An O atom (of a hydroxyl; neighbours In at 2.22 Å (which has 6 O), In at 2.25 Å (6 O), Zn at 2.32 Å (5 O); H at 0.976 Å; 0.98 Å from the defect) at interstitial H (charge +1; as a hydroxyl; nearest metals Zn at 2.3 Å, In at 2.7 Å, In at 2.7 Å, In at 2.8 Å and Zn at 3.0 Å) in amorphous InGaZnO4 (cooled at 3 K/ps) was studied in r2SCAN with a full core hole (remark: such values missed their lab check; a learned potential made the glass), where its ΔE_onset (O K-edge XAS, relative to the same atom without the defect) equals 1.81 eV and its shift of the intensity-weighted mean energy of the O K-edge absorption vs. the same atom with the defect absent equals 0.56 eV.